Calculated properties

* CH adsorbed on Si-terminated TiSi(210) (axes b < c < a): rev-vdW-DF2 shortest C-Si distance (adsorbate C, surface Si) 1.88 Å, shortest C-Ti distance (adsorbate C, surface Ti) 2.02 Å, internal C-H bond length of the adsorbate 1.10 Å